Simulation summary

the gas-phase oxidative addition Ir(hfac)(CO) + Si2H6 → Ir(SiH3)2(hfac)(CO), hfac: hexafluoroacetylacetonate by ωB97X-D3(BJ) → reaction entropy change ΔS at 298 K and a pressure of 1 bar -161.8 J/(mol K), zero-point vibrational energy contribution to the heat of reaction 7.7 kJ/mol
ligand redistribution ZrHCl3(g) + AlH3(g) → ZrH2Cl2(g) + AlH2Cl(g) by ωB97X-D3(BJ) → reaction entropy change ΔS at 298 K and a pressure of 1 bar 17.9 J/(mol K), zero-point vibrational energy contribution to the heat of reaction 1.1 kJ/mol